{"formula": "Y3Ir4Ge13", "sg": "Pm-3n", "xc": "DFT (r2SCAN)", "magnetic moment per atom [μB/atom]": 0.00}